GaN, In–F defect pair (In<sub>Ga</sub>–F<sub>i</sub>), charge -1, Cs symmetry, local vibrational mode: the 3rd highest of 7 found about its light atoms, mostly of atoms other than the defect's F by r²SCAN (remark: further local modes may be missing) → mode kinetic energy fraction on N at 2.32 Å from the defect F atom (higher value of 2 such neighbors) 0.75, kinetic energy distribution (KED) fraction for the F atom in the defect 0.07, modal KE fraction (N neighbour, 2.33 Å from defect F) 0.03, fraction of the mode's kinetic energy on an N atom 2.32 Å from the defect's F (smaller fraction of 2 such atoms) 0.02
zinc-blende SiC, C–P defect pair (C<sub>Si</sub>–P<sub>Si</sub>), 3C polytype, charge +1, Cs symmetry, local vibrational mode: the 4th highest of 6, mostly of atoms other than the defect's C and P, in a phonon gap by r²SCAN → lower of the kinetic energy distribution (KED) fractions for the 2 carbon atoms 1.81 Å from the defect's phosphorus 0.02
HfO2 (Pca21), N on O's site next to Zr on Hf's site, charge +3, at a 3-fold site of O, C1 symmetry, local vibrational mode: the 2nd highest of 2, mainly a stretch of O-N by r²SCAN (remark: may lie within the host's longitudinal optical band) → kinetic energy distribution (KED) fraction for the N atom in the defect 0.62, modal KE fraction (O neighbour, 1.46 Å from defect N) 0.27